ωB97M-V/SMD//B3LYP-D4 with no outer waters gives [Ba(NH3)(H2O)8]²⁺ in aqueous solution (capped square antiprismatic, singlet) a q_IAO(Ba) of 1.82 e, an intrinsic atomic orbital charge on the ammonia ligand of 0.03 e, a mean IAO partial charge on the H₂O ligands of 0.02 e and a most positive IAO partial charge among the hydrogen atoms of 0.423 e.

CCSD(T)//ωB97X-D3(BJ) predicts that Br-atom loss on electron ionization of gaseous SF3Br (products: SF3⁺ + Br + 2 e⁻) (remark: not checked against measurements) has a 0 K thermochemical limit for the reaction of 10.01 eV.

HSE06 on r²SCAN+rVV10 geometries gives monolayer WS2 supported by a polar CuGaP2Se6 monolayer (2×2 on 1×1 cells, the polar layer strained to fit, the polar layer's dipole away from WS2, which lies on its side without the Cu) (remark: not checked against measurements) a calculated bandgap energy of 1.6 eV.

DD-PBE0 gives molecular N2 trapped interstitially in an amorphous In/Ga/Zn oxide, In:Ga:Zn = 2:1:1 (at a site beside a void where it rests at charge 0 as an N2 molecule, with N bonded to In at 2.53 Å, and N bonded to Zn at 2.36 Å, In at 2.61 Å, Fermi level at the conduction band minimum, against N2 gas) (remark: a learned potential made the glass; not checked against measurements; without dispersion; one site in one model) a formation energy in charge state 0 of 1.61 eV.